Computed values

formula; symmetry; system; functional; remark; result
BaTaSbS6; P312; -; r2SCAN+rVV10; -; "EFG tensor eigenvalue Vzz for S 10.3 ×10²¹ V/m²; η of the EFG at S 0.32; S quadrupolar coupling constant CQ (absolute value) 17.3 MHz; highest pure quadrupole resonance frequency of sulfur 8.78 MHz"
Ac2NiSnO6; P21/c; 119Sn Mössbauer spectrum; r²SCAN; -; "Sn isomer shift relative to CaSnO3 or SnO2 0.19 mm/s; electric quadrupole splitting at the tin nucleus -0.08 mm/s; EFG tensor eigenvalue Vzz for Sn 0.87 ×10²¹ V/m²"
Al4V2Nb; I4/mmm; -; r²SCAN; -; "unscreened Drude plasma energy 2.15 eV; minimum Drude plasma frequency over polarization directions 1.95 eV; lowest volume plasmon energy Ep 17.46 eV; opaque-surface solar absorptance α_sol 49 %; VLT (10 nm film) 19 %; spectral width of the hyperbolic regime 0.00 eV"
RhNi6Mn; P4/mmm; -; r²SCAN; -; "imaginary dielectric function ε2 (interband only) at 0.5 eV 42; imaginary dielectric function ε2 (interband only) at 0.75 eV 49; imaginary dielectric function ε2 (interband only) at 1 eV 47; imaginary dielectric function ε2 (interband only) at 1.25 eV 40; imaginary dielectric function ε2 (interband only) at 1.5 eV 34; imaginary dielectric function ε2 (interband only) at 2 eV 25"
InLiFr2As2; Ibam; -; r2SCAN+rVV10; -; VBM-referenced center of mass of the occupied As 4p partial DOS -1.44 eV
IrMn5; Amm2; -; r²SCAN; -; "3d-projected local density of states at the Fermi level per eV per manganese atom 0.54; 5d-projected local density of states at the Fermi level per eV per iridium atom 0.47"
Ga3Pd2Y3Ge; P-62m; -; r²SCAN; -; "EFG tensor eigenvalue Vzz for Y 4.15 ×10²¹ V/m²; η of the EFG at Y 0.77; EFG tensor eigenvalue Vzz for Pd 11.7 ×10²¹ V/m²; η of the EFG at Pd 0.00; Pd quadrupolar coupling constant CQ (absolute value) 187 MHz; highest pure quadrupole resonance frequency of palladium 56.0 MHz"
Sr2PdZn3Sn4; P-4m2; -; r²SCAN; -; "EFG tensor eigenvalue Vzz for Sr -1.58 ×10²¹ V/m²; η of the EFG at Sr 0.53; Sr quadrupolar coupling constant CQ (absolute value) 11.7 MHz; highest pure quadrupole resonance frequency of strontium 1.90 MHz; EFG tensor eigenvalue Vzz for Pd -0.89 ×10²¹ V/m²; η of the EFG at Pd 0.00"
Np2MnNa3Te6; C2/m; -; r2SCAN+rVV10; -; "μ_0M_s 0.38 T; spin polarisation at the Fermi level 100 %"
Ga4InPd3Ba2; P-4m2; -; r²SCAN; -; "spectral reflectance R(λ) at 450 nm 52 %; spectral reflectance R(λ) at 550 nm 63 %; spectral reflectance R(λ) at 633 nm 63 %; spectral reflectance R(λ) at 650 nm 63 %"
RbSe2IO8; C2/m; -; r²SCAN; -; "effective hole mass parallel to b 3.6 mₑ; hole effective mass at 4 degrees from the crystallographic a direction 5.4 mₑ"
AlCoNb; Amm2; -; r²SCAN; -; "4d orbital population per Nb atom (occupied states) 4.3; centre of gravity of the occupied Nb 4d states with respect to the Fermi energy -2.07 eV; 3d orbital population per Co atom (occupied states) 7.8; centre of gravity of the occupied Co 3d states with respect to the Fermi energy -2.13 eV; 3p orbital population per Al atom (occupied states) 2.4; centre of gravity of the occupied Al 3p states with respect to the Fermi energy -3.41 eV"
CaSbS2Br; C2/m; -; r2SCAN+rVV10; -; "in-plane electron effective mass 0.32 mₑ; electron density-of-states effective mass 1.4 mₑ; effective density of states at the conduction band edge at room temperature 4.2e+19 cm⁻³; energy of the next conduction band above the lowest one 0.83 eV; hole effective mass 2.3 mₑ; in-plane hole mass 2.5 mₑ"
Li2Cr3P4O14; P-1; -; r2SCAN+U; -; net magnetization 0.0 μB per atom
O (oxygen); P42/mnm; -; r2SCAN+rVV10; -; mh* (ab plane) 15 mₑ
Al4Ag7Mg; P-3m1; -; r²SCAN; -; bulk modulus K 100 GPa
KBS4O12Cl4; Cc; -; r²SCAN; -; average electron effective mass 2.80 mₑ
Li5SbS4Cl2; Amm2; -; r²SCAN; -; computed direct band gap with SOC 2.65 eV
GaCu6Y12; Im-3; -; r²SCAN; metallic, and in good metals electrons carry most of the heat; "K/μ 2.02; speed of sound (longitudinal) 4.28 km s⁻¹; vt 2.34 km s⁻¹; average sound velocity 2.61 km s⁻¹; ΘD 265 K; minimum lattice thermal conductivity 0.58 W m-1 K-1"
PtSeS; R-3m; -; r2SCAN+rVV10 shifted to the HSE06 gap; -; "refractive index perpendicular to the c axis at 589 nm 5.25; refractive index for 589 nm light polarised parallel to the c-axis 4.03"
V2NbB6; P6/mmm; -; r²SCAN; -; "CIELAB lightness 80; a* (CIELAB colour) 0.00; CIELAB b* 13; CIELAB chroma 13"
Rb4ZnF6; R-3c; -; r²SCAN; -; E(VB) − E(VB−1) 0.00 eV
Pt12NbTi3; P4/mmm; -; r²SCAN; -; "Re(ε) at 633 nm 24; Im(ε) at 633 nm 42"
Ba2CaZn3; Cmmm; -; r²SCAN; -; "minimum Ca–Zn interatomic distance 3.13 Å; minimum Ba–Zn interatomic distance 3.32 Å"